Computed values

[GGA-PBEsol] LiMoOsAl [F-43m], -2.4% biaxial strain in the (001) plane (remark: without LO-TO splitting): highest optical phonon frequency at Γ = 489 cm⁻¹
[GGA-PBEsol] Nb₄Ni [C2/m] (remark: without LO-TO splitting): highest optical phonon frequency at Γ = 230 cm⁻¹
[PET-OMAD-S (machine-learned potential)] TiRhSi [P6₃/mmc] (remark: without LO-TO splitting): highest optical phonon frequency at Γ = 351 cm⁻¹
[CHGNet 0.3.0 (machine-learned potential)] MoGe₂ [P6₂22] (remark: without LO-TO splitting): highest optical phonon frequency at Γ = 231 cm⁻¹
[r²SCAN] Na₃TaSe₄ [I-42m], at 1.5 GPa (remark: without LO-TO splitting): highest optical phonon frequency at Γ = 283 cm⁻¹
[HSE] Rh2Al2Sn [P-3m1], on the lattice of Rh2In2Sn (remark: without LO-TO splitting): highest optical phonon frequency at Γ = 224 cm⁻¹
[HSE] ordered Ca₂NCl₀.₅I₀.₅ [R-3m], -2.4% biaxial strain in the (11-20) plane (remark: without LO-TO splitting): highest optical phonon frequency at Γ = 511 cm⁻¹
[SevenNet-0 (machine-learned potential)] HfNb₂Si₂C₅ [P3m1] (remark: without LO-TO splitting): highest optical phonon frequency at Γ = 794 cm⁻¹